| Formula | System | Theory | Remark | Mean bond distance of the stretching bonds [Å] |
|---|---|---|---|---|
| hydroxylated m-HfO₂(-111) with 2.3 terminal and 2.3 bridging OH groups per nm² | band of the C-N stretch of NH bonded to C and Hf (mixed with the bend of CH bonded to two C; one mode per cell) at the reacting site after the step OH* + aniline → NHPh* + H2O, 1.3 nm² cell | rev-vdW-DF2 | the product may have lower forms | 1.406 |